Computed values

r2SCAN run on Li2BaMg(PO4)2 (P-3) finished: ΔEf = -2.9 eV atom⁻¹
r2SCAN run on BaLaMgRuO6 (R3) finished: calculated Eg (direct) = 1.28 eV
G0W0 from r2SCAN run on bismuth molybdenum oxide (Bi2MoO6) (Cmce) finished: calculated Eg^G₀W₀ = 1.01 eV [expt.: Bi2MoO6 (Pca21): band gap = 2.7 eV (approximate value)]
r2SCAN run on AlGeO2 (R-3m) finished: shear modulus = 97 GPa, elastic modulus = 242 GPa
r2SCAN run on Mn4Co3 intermetallic (R-3) finished: net magnetization = 1.9 Bohr magnetons per atom
r2SCAN run on hafnium zirconium carbide (HfZr2C3) (P-3m1), native C interstitial finished: binding energy Eb of one inserted C atom = -3.47 eV, effective volume of one added carbon atom = 10.1 Å3, net cell magnetic moment change ΔM for one added C atom = 0.00 μB
HSE06 run on sodium strontium arsenide (NaSrAs) (P-62m) finished: calculated Eg (direct) = 1.57 eV, calculated Eg (with SOC) = 1.52 eV
r2SCAN run on Al17O21N3 (P1), (101) surface finished: E_surf = 2.1 J m⁻²
r2SCAN run on LiAu3Ga intermetallic (P213) finished: ΔEf = -0.3 eV atom⁻¹
HSE06 run on delta-SrSiO3 finished: calculated Eg (direct) = 6.26 eV
r2SCAN+rVV10 run on CaPd4Al8 intermetallic (I4/mmm) finished: elongation of the equilibrium crystal shape = 1, equilibrium morphology flatness = 1.03, area fraction of the dominant facet family in the Wulff shape = 25 %, surface energy weighted by Wulff facet area fractions = 1.60 J m⁻², 5 nm particle formation energy = -0.494 eV atom⁻¹, particle sphericity from the Wulff construction = 0.96
r2SCAN run on DyMgAg intermetallic (P-62m) finished: B0 = 63 GPa
r2SCAN+rVV10 run on Ag2ZnSnS4 (I-42m) finished: energy separation to the next conduction band at the CBM = 2.20 eV, minimum energy spacing between the highest and second-highest valence bands near the band edge = 0.00 eV, minimum eigenvalue of the hole effective-mass tensor = 0.79 m_e, largest principal effective mass of holes = 0.90 m_e, splitting between the spin-up and spin-down valence band maxima = 0.00 eV, vertical energy spacing from the valence band edge to the next band below = 0.00 eV
r2SCAN run on cesium niobium fluoride (Cs2NbF6) (P-3m1) (remark: the magnetic order is undecided) finished: maximum local magnetic moment = 0.49 μB, magnetization = 0.00 T, magnetic energy difference ΔE = E_other − EFM (lowest-energy other order) = -1 meV per magnetic atom
r2SCAN+rVV10 run on Cd4MnSeS4 (I-4) (remark: the magnetic order is undecided) finished: maximum local magnetic moment = 4.21 μB, magnetization = 0.23 T, magnetic energy difference ΔE = E_other − EFM (lowest-energy other order) = -3 meV per magnetic atom
RPBE run on Ti5MnCo6 intermetallic (Immm), (001) facet, slab: large finished: RPBE adsorption energy of O = -2.259 eV